- In4NAs2Sb in I-42m, No. 121, at 0.5 GPa: mBJ (remark: doubtful: the gap is so narrow that the bands may be crossed or inverted) theoretical smallest direct gap 0.034 eV